Calculated properties

Within GGA-PBEsol, Ir adatom at a close-packed Cu(100) step (remark: the same calculation in r2SCAN+rVV10 missed its lab check on barriers; the adatom is metastable, as it's lower once it enters or rearranges the surface) is found to have a hopping barrier on the upper terrace of 1.208 eV, a hopping barrier along the step's foot of 0.599 eV, a barrier for descending the step by a hop, from its upper edge of 2.048 eV, a Ehrlich-Schwoebel barrier by a hop (descent saddle less terrace saddle) of 0.831 eV, a barrier for descending the step by exchange, from its upper edge of 0.466 eV and a Ehrlich-Schwoebel barrier by exchange (descent saddle less terrace saddle) of -0.751 eV.
Within RPBE, a single Rh adatom at a B-type step on Rh(111) with W in every other edge site (remark: the same calculation in r2SCAN+rVV10 missed its lab check on barriers; the added element's arrangement is assumed) is found to have a hopping barrier on the upper terrace of 0.281 eV, a hopping barrier along the step's foot of 1.044 eV, a barrier for descending the step by a hop, from its upper edge of 0.258 eV, a Ehrlich-Schwoebel barrier by a hop (descent saddle less terrace saddle) of -0.723 eV, a barrier for descending the step by exchange, from its upper edge of 0.641 eV and a Ehrlich-Schwoebel barrier by exchange (descent saddle less terrace saddle) of -0.340 eV.
a single Mo adatom at a close-packed step on Mo(110) with 50% Al in the edge row, at every other site was studied in r2SCAN+rVV10 (remark: this method missed its lab check on barriers; the adatom is metastable, as it's lower once it enters or rearranges the surface; the slab's magnetism may be an artefact; the added element's arrangement is assumed), where its hopping barrier on the upper terrace equals 0.626 eV, its hopping barrier along the step's foot equals 0.709 eV, its barrier for descending the step by a hop, from its upper edge equals 1.969 eV, its Ehrlich-Schwoebel barrier by a hop (descent saddle less terrace saddle) equals 1.812 eV, its barrier for descending the step by exchange, from its upper edge equals 0.646 eV and its Ehrlich-Schwoebel barrier by exchange (descent saddle less terrace saddle) equals 0.489 eV.